Computed values

## clean rutile SnO2(110), Mo atom (in ClMoO2; bonded to 2 O and Cl, and to 3 O of the surface) of the adsorbed product of the step MoO2Cl2 → MoO2Cl* + Cl*, adsorbate coverage of 0.78 per nm²
r²SCAN on r²SCAN+rVV10 geometries results
remark: the product may have lower forms; less sure, as electrons probably drifted into a level that the hole pulls down
atoms-in-molecules (AIM) charge on Mo with the core vacancy present and its charge counted: 2.33 e
ΔN_Bader of the adsorbate (core-hole state minus ground state, overestimates charge transfer): 0.68

## gaseous TiCl3(OAc), name: (acetato)trichlorotitanium
ωB97X-D3(BJ) results
Hirshfeld atomic charge of Ti: 0.48 e
minimum Hirshfeld atomic charge q(Cl): -0.14 e
maximum Cl partial atomic charge (Hirshfeld): -0.12 e
Hirshfeld charge on the acetato ligand: -0.09 e

## amorphous-phase Si4O5N2, reaction Si-O + NH3 → Si-NH2 + H-O of one molecule with one Si-O bond, lowest identified by screening such bonds
r²SCAN on r²SCAN+rVV10 geometries results
remark: barely checked against measurements; a learned potential made the glass; probably about 0.2 eV too low, to judge by coupled cluster on molecules
E(TS) − E(free molecule) − E(empty glass): 0.50 eV

## reaction Ti(CH3CH(CH3)O)2(NH2)* → Ti(CH3CH(CH3)O)2(NH)* + H* on N/Ti-terminated TiN(100)
rev-vdW-DF2 results
remark: this method puts whole depositions too far uphill
reaction energy with each species adsorbed separately: 0.50 eV

## clean (111) facet of Cu, tetrakis(dimethylamido)hafnium adsorbed on a full inhibitor layer of acetylacetone (enol) (bound by Hacac → C5H7O2* + ½ H2; 2.7 per nm²), in-plane cell area 1.48 nm²
rev-vdW-DF2//r²SCAN+rVV10 results
remark: not checked against measurements; includes a rearrangement of the surface; the inhibitors move aside, over an unknown barrier
E_ads of the molecule (negative = bound): -1.16 eV

## 2H-molybdenum disulfide, arsenic substitutional on molybdenum
HSE results
remark: this method missed its lab check on levels
zero-phonon line energy E_ZPL for capture of an electron by the defect with charge 0: 1.14 eV
reorganisation energy λ for electron capture by a centre of charge 0: 0.02 eV
peak photon energy emitted if electron capture by the 0 charge state is radiative: 1.12 eV
emission FWHM at room temperature for electron capture in charge state 0: 0.08 eV

## (010) surface of YF3, reaction Y* + 3 F* + 2 SiH4(g) → Y vacancy + YH2F(g) + 2 SiH3F(g) at a top Y atom (originally bonded to 8 F), 1.66 nm² slab cell
rev-vdW-DF2//r²SCAN+rVV10 results
remark: r2SCAN+rVV10 missed its lab check on which materials etch
overall ΔE per removed atom: 8.23 eV

## Ru in P63/mmc, P on Ru's site
r²SCAN results
remark: not checked against measurements
defect formation energy relative to the lowest-energy P site: 0.00 eV

## Si0.5Ge0.5(100), with OH on each dimer's Si and H on its Ge, on alternate sides of the row, etch step (*Ge)2(*GeH)Si(OH) + HF(g) → (*Ge)2(*GeH)SiF + H2O(g) (HF replacing OH), at the Si that starts bonded to O at 1.66, Ge at 2.39, Ge at 2.39 and Ge at 2.46 Å, whose 1.66 Å bond breaks, 1.22 nm² cell
HSE06-D3(BJ)//r²SCAN+rVV10 results
remark: not checked against measurements; one random arrangement of the alloy
reactant adsorption energy (negative if bound): -0.63 eV
ΣE(isolated products) − ΣE(isolated reactants): -0.36 eV
energy change on forming the adsorbed products from the separated reactants: -0.78 eV
desorption energy of the gas-phase product: 0.42 eV

## gas-phase reaction B(OH) → B + OH
ωB97M-V//PBE0-D3(BJ) results
remark: not checked against measurements
BDE_298: 666.2 kJ mol⁻¹
reaction Gibbs free energy at 298 K and 1 bar: 631 kJ mol⁻¹
reaction Gibbs free energy at 500 K and 1 bar: 607 kJ mol⁻¹
reaction Gibbs free energy at 700 K and 1 bar: 582 kJ mol⁻¹

## wurtzite gallium nitride in P63mc, no. 186, arsenic substitutional on nitrogen, charge +1, spin 1/2, about C1 symmetry, nucleus: Ga with 4 N at 1.96 to 1.97 Å, 3.27 Å from the atom with the most spin
r²SCAN on HSE06 geometries results
remark: the isotropic part lacks core polarization; in a test radical the isotropic part was over 25% off the all-electron value
gallium-69 contact hyperfine constant: -18.2 MHz
⁶⁹Ga anisotropic hyperfine parameter b (A∥ = a + 2b): 1.24 MHz

## wurtzite GaN with Be on 6.25% of the cation sites and compensating vacancies on 2.08% of the N sites, stress-free, one quasi-random Ga45Be3N47 cell
HSE results
remark: not checked against measurements
clamped static relative permittivity perpendicular to the c axis: 9.24
c-axis static dielectric constant, strain-clamped: 10.15

## amorphous multicomponent oxide with In, Ga and Zn cations in a mole ratio of 2:1:3, O atom (bonded to 2 In and 1 Ga; 3.99 Å from the defect) at an O vacancy (charge +2; the missing O was bonded to 1 In, 1 Ga and 2 Zn; nearest metals Zn at 2.1 Å, Zn at 2.1 Å, In at 2.4 Å, Ga at 2.6 Å and In at 3.0 Å)
r²SCAN results
remark: not checked against measurements; a learned potential made the glass; without the cell's charged background, about 0.2 eV higher per unit of positive charge; with the core hole its sign may differ
initial-state O 1s core-level shift (CLS) from the mean O binding energy in the defect-free film: -0.34 eV
O 1s binding energy shift in the initial-state approximation, relative to the same atom without the defect: -0.06 eV

## iridium in Fm-3m, no. 225, bound vacancy–boron pair, B neighboring 5 Ir, incl. vacancy formation, μ_B from B2H6 with H2 as product
RPBE on rescaled r²SCAN geometries results
remark: not checked against measurements
solution energy E_sol excluding zero-point energy: 1.46 eV
ΔE_sol (with r2SCAN ZPE correction): 1.13 eV

## gaseous TiCl2(NH2)2, name: diamidodichlorotitanium
ωB97M-V without VV10//ωB97X-D3(BJ) results
remark: not checked against measurements
rotationally averaged electronic polarisability in the static limit: 12.7 Å^3

## amorphous SiOₓ with x = 1.75 (modelled as Si40O70), reaction Si-O + NH3 → Si-NH2 + H-O of one molecule with one Si-O bond, at one 1.63 Å bond picked as typical, with the attacked Si bonded to 3 O and 1 Si, and the leaving O to 2 Si at an angle of 144° to the bond, at the transition state
r²SCAN+rVV10 results
remark: the glass is a bond-switching model
Bader effective charge of the Si being attacked: 2.70 e
Bader charge on the leaving O atom: -1.50 e
q_Bader(N of the molecule): -1.55 e
QTAIM charge of the transferred H atom: 0.63 e

## beta-ZrNiH in Cmcm, no. 63, at the r2SCAN equilibrium geometry, lattice constants ordered a < c < b
LAK + Boltzmann transport with a constant mean free path results
remark: the same calculation in r2SCAN missed its lab check; so anisotropic that a polycrystal's value can lie far from the mean
ordinary low-field Hall coefficient R_H for B ∥ a at 295 K (negative for electrons): -0.342 ×10⁻¹⁰ m³/C
295 K ordinary Hall coeff. (low field, B along b, − for electrons, + for holes): 0.355 ×10⁻¹⁰ m³/C
weak-field ordinary Hall constant at 295 K for a c-axis field (positive if hole-like): 1.56 ×10⁻¹⁰ m³/C
direction-averaged ordinary low-field Hall coefficient R_H at 295 K (negative for electrons): 0.526 ×10⁻¹⁰ m³/C

## α-cristobalite SiO2(101) slab with single (Q3) silanols at a coverage of 4.9 nm⁻², Mo atom (bonded to O and 4 Cl, and to O of the surface) of intact adsorbed MoOCl4, adsorbate coverage of 0.61 per nm²
r²SCAN ΔSCF on r²SCAN+rVV10 geometries results
remark: its lab check passed, but had no case like this; its calibration, in a metal, may not carry over; less sure, as electrons probably drifted into a level that the hole pulls down; functionals disagree widely; less sure for a transition metal in a compound
Mo 3d5/2 BE (vs. E_vac of the adsorbate-free surface, one-point calibration to experiment): 239.14 eV

## an isolated pair of neutral O and Ru atoms, lowest electronic state found, head-on collision, by centre-of-mass energy
scalar-relativistic r²SCAN results
remark: not checked against measurements
r_min at 1000 eV: 0.4427 Å
r_min at 3000 eV: 0.2889 Å

## tantalum disilicide in P6222, no. 180, cobalt substitutional on tantalum
optB86b-vdW on r²SCAN geometries results
local magnetic moment on Co: 0.0 μ_B

## monoclinic arsenic telluride, hydrogen substitutional on tellurium, 4i Wyckoff site, 3 As neighbours, mean distance 2.80 Å
r²SCAN+rVV10 with HSE06 band edges results
remark: a lower state may be missing; a further charge may be stable; this method missed its lab check
highest stable charge state: 1 e
lower limit of the stable charge states: -1 e

## rhombohedral lithium niobate in R3c, no. 161, phosphorus substitutional on lithium
HSE results
remark: the host's gap is unsure
charge-state transition level (4+/2+) referenced to the VBM: 3.69 eV
charge-state transition level (4+/2+) under the CBM: 1.54 eV
charge-state transition level (2+/1+) referenced to the VBM: 4.44 eV
charge-state transition level (2+/1+) under the CBM: 0.79 eV
charge-state transition level (1+/0) referenced to the VBM: 4.92 eV
charge-state transition level (1+/0) under the CBM: 0.31 eV

## the aqueous cleavage of the Si-F bond of SiH(SiH3)2-F (a cluster model of silicon after a halogen's etch) by water, 3 further explicit waters, in pure water, associative path
ωB97M-V/SMD//B3LYP-D4 results
remark: this method missed its lab check; in ωB97M-V/SMD it lies below a neighboring minimum, so is no barrier from that side
Gibbs activation energy ΔG‡ of TS1 measured from the separate reactants (2 H transfers with formation of the Si-O bond, 25 °C): 62.4 kJ mol⁻¹
free energy at 25 °C of the transition state TS2 for Si–F cleavage with 2-fold H transfer relative to the reactants at infinite separation: 66.5 kJ mol⁻¹

## gas-phase dissociative electron attachment e⁻ + Hdmap → dmap⁻ + H, parent molecule: 1-dimethylamino-2-propanol, dmap: 1-dimethylamino-2-propoxyl radical
ωB97M-V//ωB97X-D3(BJ) results
remark: not checked against measurements
thermodynamic energy threshold E_thr at 0 K: 2.64 eV